Simulation summary

initially bare surface of amorphous HfO2 with sulfur replacing 0.8 oxygen atoms per square nanometer, lateral cell area of 1.20 nm² by r2SCAN+rVV10 (remark: one patch of a glass that a learned potential made) → mean Bader charge before the modification (surface Hf bonded to 1 S of the added atoms) 2.66 e, mean Bader charge after the modification (surface Hf bonded to 1 S of the added atoms) 2.60 e, mean length of the intact back bonds to O before the modification (surface Hf bonded to 1 S of the added atoms) 2.123 Å, mean length of the intact back bonds to O after the modification (surface Hf bonded to 1 S of the added atoms) 2.141 Å
initially clean beta-Si3N4(10-10) with 3 O substituted for 2 N at each of 3.0 × 10¹⁴ sites/cm², lateral cell area of 1.32 nm² by r2SCAN+rVV10 (remark: a rebuilt layer, which a real surface needn't reach; this coverage is unstable against its neighbours, or a lower structure was missed) → mean Bader charge before the modification (surface Si bonded to 1 O of the added atoms) 3.17 e, mean Bader charge after the modification (surface Si bonded to 1 O of the added atoms) 3.22 e, mean length of the intact back bonds to N before the modification (surface Si bonded to 1 O of the added atoms) 1.755 Å, mean length of the intact back bonds to N after the modification (surface Si bonded to 1 O of the added atoms) 1.750 Å